Calculated properties

| Compound | Case | Functional | Remark | Quadrupole coupling C_Q of ¹⁷O [MHz] | Field-gradient asymmetry η |
|---|---|---|---|---|---|
| amorphous InGaZnO4 | O atom (bonded to 1 In and 2 Ga; 3.27 Å from the defect) at interstitial H (charge -1; as a hydroxyl; nearest metals Ga at 2.6 Å, Zn at 2.6 Å, Zn at 2.7 Å, In at 3.0 Å and Ga at 3.2 Å) | r2SCAN | such values missed their lab check; a learned potential made the glass; it may ionize in a larger cell; metals trap two of the electrons, and in HSE06 such forms are almost never as stable as charge +1; includes a lasting rearrangement of the glass | 4.57 | 0.26 |